Computed values

When SrGe2O5 (space group C2/c) is calculated with r²SCAN (remark: elastically unstable), the elastic constant (C46) is 16.1 GPa.